DFT results

In experiments on Te (P3121), the electron affinity is 4.6 eV.
Q: What does PBEsol give for the (0001) surface of trigonal Te [P3121] (6.0 Å film)?
A: The electron affinity is 4.90 eV.

Task: estimate the r2SCAN+rVV10 result for a sheet of Sn2SeS3 [P-3m1] (2 layers).
Answer: electron affinity 5.29 eV

In the lab, AlAs (F-43m) shows an electron affinity of 3.5 eV (300 K).
Q: What does HSE06+D3(BJ) give for zinc-blende AlAs(110) [No. 216] (d_slab = 12.2 Å)?
A: The electron affinity is 4.09 eV.

Experiment gives InSb (cubic, F-43m) an electron affinity of 4.59 eV.
Task: estimate the WC result for the (10-10) surface of wurtzite InSb [P63mc] (15.9 Å film).
Answer: electron affinity 3.98 eV

Experimentally, AlN (P63mc) has an electron affinity of 1.9 eV.
Task: estimate the PBEsol result for the (11-20) surface of wurtzite AlN [P63mc] (11.0 Å film).
Answer: electron affinity 2.93 eV

Task: estimate the r²SCAN result for a sheet of HfZrS4 [C2/m] (2 layers).
Answer: electron affinity 5.25 eV

Q: What does r²SCAN give for Cd3S2Te(11-20) [No. 164] (d_slab = 4.0 Å)?
A: The electron affinity is 3.68 eV.

Task: estimate the PBEsol result for In3AlN4(11-20) [No. 156] (d_slab = 8.6 Å).
Answer: electron affinity 4.77 eV